When a (010)-oriented surface of CaBi$_2$F$_{12}$ (P$\bar{1}$) (top layer 2 F, then Bi, 4 F and Ca) is calculated with r2SCAN+rVV10, the energy of filled surface states above the top of the valence band is 0.59 eV and the isotropic part of the surface stress tensor (positive for tension) is -0.1 N/m. We ran r2SCAN+rVV10 on Bi$_2$TeSe$_2$ (R$\bar{3}$m) and found that its E$_{exf}$ is 18.7 meV Å⁻², its exfoliation energy per atom is 58 meV per atom and its monolayer E$_{vac}$ − E$_{VBM}$ is 6.17 eV. We ran DFT-r2SCAN on a (100)-oriented surface of NiRhAs (P4/nmm) (top layer NiRhAs, then NiRhAs) and found that its isotropic part of the surface stress tensor (positive for tension) is 1.3 N/m. When the (11-20) surface of Mg2InSbO6 (R3) (ending in O over O, O and Mg2InSb, from the bulk band edges) is calculated with DFT-HSE06, the ionization potential is 8.8 eV. We ran r2SCAN+rVV10 with HSE06 band edges on the v$_{\mathrm{Ba}}$ defect in Ba$_4$In$_2$Te$_2$Se$_5$ (P4/mbm) (at (0.15, 0.66, 0), Wyckoff 4g, synthesis conditions most conducive to this defect) (remark: further charges may be stable) and found that its energy of formation for net charge 0 with the electron chemical potential at the VBM is 1.87 eV, its energy of formation for net charge -1 with the electron chemical potential at the VBM is 2.34 eV and its energy of formation for net charge -2 with the electron chemical potential at the VBM is 3.29 eV. When a (001)-oriented surface of Ba$_2$CaWO$_6$ (I4/m) (top layer half a layer of Ba, then O) is calculated with DFT-r2SCAN, the isotropic part of the surface stress tensor (positive for tension) is -0.5 N/m. We ran r2SCAN with HSE06 band edges on Ni on In's site in AgBi2InS5 (Cmc21) and found that its no. of unpaired electrons for defect charge +1 is 0.00, its no. of unpaired electrons for defect charge 0 is 1, its no. of unpaired electrons for defect charge -1 is 2, its no. of unpaired electrons for defect charge -2 is 1 and its no. of unpaired electrons for defect charge -3 is 0.00. We ran DFT-HSE06 on Mg on Ga's site in GaAlSb2 (P-4m2) and found that its ε(0/1-) − E$_v$ is 0.02 eV and its E$_c$ − ε(0/1-) is 1.08 eV. When the v$_{\mathrm{O}}$ defect in Te$_4$O$_9$ (R$\bar{3}$) (Wyckoff site 18f, x = 0.02, y = 0.17, z = 0.26) is calculated with DD-RSH-CAM, the ε(2+/0) − E$_v$ is 2.17 eV and the E$_c$ − ε(2+/0) is 2.28 eV. We ran DFT-r2SCAN on a (001)-oriented surface of Ba$_2$Si (Pnma) (top layer Ba, then Si) and found that its isotropic part of the surface stress tensor (positive for tension) is 0.2 N/m. When the v$_{\mathrm{Bi}}$ defect in BiO(IO$_3$) (Pca2$_1$) (host decomposition products as atomic reservoirs) is calculated with r2SCAN+rVV10 with HSE06 band edges, the formation energy with the Fermi level at midgap is 2.01 eV. When a (001)-oriented surface of double perovskite Ca2CoWO6 (terminated by 2 O, with CoW beneath, from the bulk band edges) is calculated with DFT-HSE06, the electron affinity χ is 3.0 eV.